Computed values

Calculations on AlMoO2 in R-3m, no. 166 (under 8 GPa pressure) with r2SCAN meta-GGA yield a change in volume of -3.426 %.